Computed values

compound & space group & case & functional & density of states N(E) averaged over approximately E$_{F}$ ± 0.4 eV [states/eV per atom] \\
\hline
Tl2Pb2CuO6 & I4/mmm & at 5 GPa & GGA-PBE & 0.115 \\